r²SCAN gives a two-dimensional (2D) nanosheet of ordered MoS₀.₅Se₁.₅ (uniaxial ε = +1% along the shortest lattice translation) (remark: doubtful) an E_vac − E_VBM of 5.5 eV. PBEsol predicts that a sheet of Al4Te2SeS has an E_vac − E_VBM of 5.6 eV. AM05 gives a two-dimensional (2D) nanosheet of ordered ZrPCl₀.₅Br₀.₅ (isotropic in-plane strain of +1%) (remark: doubtful) an E_vac − E_VBM of 4.1 eV. PBEsol gives a two-dimensional (2D) nanosheet of SbNbC₂ (uniaxial strain of +1.2% in the sheet plane, transverse to the shortest primitive vector) (remark: doubtful) an E_vac − E_VBM of 5.8 eV. PBEsol predicts that a sheet of WS2 (-1% biaxial strain in its plane) has an E_vac − E_VBM of 5.7 eV. PBE gives a two-dimensional (2D) nanosheet of PbSnO₂ (isotropic in-plane strain of +2%) (remark: doubtful) an E_vac − E_VBM of 5.4 eV. HSE06 gives a two-dimensional (2D) nanosheet of HfSeTe (isotropic in-plane strain of +1.2%) an E_vac − E_VBM of 5.2 eV. HSE06@PBE gives a two-dimensional (2D) nanosheet of PbO (uniaxial strain of +3% in the sheet plane, transverse to the shortest primitive vector) an E_vac − E_VBM of 5.4 eV.